Within HSE06 at r²SCAN's lattice, a complex of an Al substitutional on Ti and an interstitial H atom in antiferrodistortive strontium titanium trioxide (0 charge state, slightly distorted from Cs to C1 symmetry) (remark: the perfect host has unstable modes in r2SCAN) is found to have a H-O bond distance at the defect site of 0.964 Å, a d(H···O) from the defect H to the closest acceptor it faces of 1.93 Å and an interatomic distance d_Al–O from the defect Al, averaged over 6 adjacent O atoms of 1.924 Å.
A complex of a La substitutional on Zr and an interstitial H atom in zirconium(IV) silicate (ZrSiO4) (I4_1/amd) (C1 geometry, q = 0) was studied in RPBE at r²SCAN's lattice, where its d(H–O) at the defect (96-atom host supercell, 1 k-point) equals 1.009 Å and its hydrogen–oxygen contact distance to the closest acceptor in front of the defect's H (supercell of 96 sites, single-k-point sampling) equals 1.737 Å.
A complex of a Nb substitutional on Zr and an interstitial H atom in monoclinic zirconium(IV) oxide (C1 geometry, q = +1) was studied in RPBE at r²SCAN's lattice, where its H-O bond distance at the defect site equals 0.985 Å and its d(H···O) from the defect H to the closest acceptor it faces equals 1.952 Å.